crystal, symmetry, functional, density [g/cm³], mean distance to the nearest neighbour [Å], lattice constant a [Å], lattice constant b [Å], lattice constant c [Å], mean distance from the Sc site to its 4 nearest neighbours [Å]
ScInTeS5, #1, PBEsol, 3.400, 2.413, 6.528, 6.607, 6.684, 2.494